First-principles data

compound	symmetry	method	400–700 nm absorption cross section per volume of a sphere in water in the small-particle limit [μm²/μm³]	700–1350 nm absorption cross section per volume of a sphere in water in the small-particle limit [μm²/μm³]
Pd₂Au₃Al₂ intermetallic	#12	DFT-r2SCAN	26	3.5
Ba₃RhAg intermetallic	#11	DFT-r2SCAN	23	9.4